r2SCAN run on ordered Ga0.75Al0.25P [I-42m] finished: bulk modulus K = 88 GPa
HSE06+D3 run on WO2(SO4) [P2_1/c] finished: calculated bandgap = 3.25 eV
r2SCAN run on Ca15Eu(O2)16 [I4/mmm] (remark: the magnetic order is undecided) finished: net spin moment = 0.15 μB per atom
the study of adsorption in HSE06+D4 (starting from r2SCAN's structures) run on ordered Sr2Sn0.5Si0.5(0001) surface [R-3m] finished: S* adsorption energy ΔE_ads (hybrid DFT, HSE06+D4) = -1.97 eV